First-principles data

[RPBE//rev-vdW-DF2] SiH4 on C6H6-precovered (1.8 nm⁻²) Si-terminated tetragonal MoSi2(112), 1.65 nm² cell (remark: the same calculation in rev-vdW-DF2 missed its lab check on clean surfaces; the clean surface's cell may differ in width): ΔE_ads relative to the clean surface (positive = weaker adsorption) = 0.05 eV
[HSE06 ΔSCF on r²SCAN+rVV10 geometries] bare monoclinic HfO2(001), N atom (bonded to 2 C and Si) of intact adsorbed SiMe2(NMe2)2, coverage 0.95 per nm² (remark: its lab check passed, but had no case like this; the surface is metastable, as it has a lower form; a bond of the surface opens): binding energy Eb of the nitrogen 1s level with respect to the vacuum level of the surface without adsorbates (calibrated to one measured line) = 404.13 eV
[TASK on r²SCAN+rVV10 geometries] shorted MIM capacitor with a wurtzite AlN(0001) dielectric and Pt(111) electrodes, 8 cation planes thick, fcc Pt strained to fit the film, abrupt single-domain model, with 1/3 N added for each outermost cation at its top interface, at the bottom electrode (remark: the same calculation in r2SCAN+rVV10 missed its lab check; an electrode reconstructed; includes any change in the interface's bonding): electron barrier with polarization pointing away from the electrode minus that with it pointing toward the electrode = -0.05 eV
[RPBE//rev-vdW-DF2] the reaction Ni(CH2CHCH2)(Cp)* → Ni(CH2CHCH)(Cp)* + H* on Ni-terminated δ-Ni2Si(100) (axes b < a < c) precovered with 13.4 Si per nm², 1.05 nm² cell (remark: the surface itself rearranges): ETS − EIS, with the adsorbed reactant as initial state = 1.60 eV, transition-state energy relative to the gas-phase reactant = 0.62 eV